DFT results

compound & symmetry & system & method & minimum Ag–Ag separation [angstrom] \\
\hline
BaNb6AgO9 & Cm & close pair & r²SCAN & 2.669 \\